We ran sX-LDA on SrPtP6 in C2/m and found that its me* is 0.39 m_0. When Ru2As3P in Pm is calculated with DFT-PBEsol, the me* is 0.70 m_0. When Mg2CuScSe4 in I-4 (at 6 GPa) is calculated with GLLB-SC (remark: doubtful), the me* is 0.86 m_0. When Li3NbS2Se2 in Cmm2 is calculated with DFT-HSE06, the me* is 1.67 m_0. We ran DFT-PBEsol on caesium hexachloroniobate(V) in F-43m (remark: doubtful) and found that its me* is 1.91 m_0. We ran vdW-DF on TiPd2O6 in P-31m (remark: doubtful) and found that its me* is 0.70 m_0. When K2AcBiS4 in P2/m (at the lattice parameters of K2AcBiSe4) is calculated with DFT-HSE06, the me* is 0.37 m_0. When Al8P5Sb3 in Amm2 is calculated with DFT (LDA) (remark: doubtful), the me* is 0.33 m_0. When Hf2FePtSb2 in I-42d is calculated with DFT-r2SCAN (remark: doubtful), the me* is 2.52 m_0. We ran DFT-PBEsol on double perovskite barium zinc tungstate (at the lattice parameters of Sr2ZnWO6) and found that its me* is 1.44 m_0. We ran TASK on KAg2SbCl6 in R3 (remark: doubtful) and found that its me* is 1.64 m_0. We ran r2SCAN+D3(BJ) on C3H6N8 in P-1 (at 1 GPa) (remark: doubtful) and found that its me* is 4.27 m_0. When Al2Se3S2 in Cm is calculated with mBEEF, the me* is 0.34 m_0. We ran DFT-HSE06 on AgAuZnSiS4 in I-4 and found that its me* is 0.21 m_0. When Na2TlNbO4 in I-42m (+2% biaxial strain in (110), no Poisson relaxation) is calculated with DFT-HSE06, the me* is 0.66 m_0. When Al2PSb in I-42d (-0.8% axial strain in the [100] direction) is calculated with MS1 (remark: doubtful), the me* is 0.38 m_0. When CuAlTe2 in I-42d (-1.5% uniaxial strain along [001]) is calculated with PBEsol+D3, the me* is 0.10 m_0. When Rb3SbF6 in R3 (under biaxial strain of -1% in the (0001) plane) is calculated with PBEsol+D3(BJ), the me* is 1.82 m_0. We ran TASK on Ag2HfBr5I in I4mm (remark: doubtful) and found that its me* is 2.36 m_0. We ran DFT-r2SCAN on B7N2P3As2 in R3m (remark: doubtful: the gap is so narrow that the bands may be inverted) and found that its me* is 0.31 m_0. We ran DFT-r2SCAN on GaAl4As5 in I-4m2 (+2% uniaxial strain along [110]) (remark: doubtful) and found that its me* is 0.34 m_0. We ran DFT-r2SCAN on Zn6S2Te3Se in P1 (pressure: 1 GPa) and found that its me* is 0.14 m_0. We ran r2SCAN+D3(BJ) on C16H12N8Se2 in P-1 (pressure: 1.5 GPa) (remark: doubtful) and found that its me* is 5.43 m_0. When Ag3CuS2 in I4_1/a is calculated with DFT-r2SCAN, the me* is 0.46 m_0.